Simulation summary

- Sn2HgSe3 (C2/c), As substituting for Se (4-fold site), 1 in 12: GGA-PBEsol substitutional energy 0.92 eV
- CrBaS2 (P4/nmm, No. 129), Fe_Cr center, site fraction 1/8: r2SCAN+rVV10 substitutional energy 0.75 eV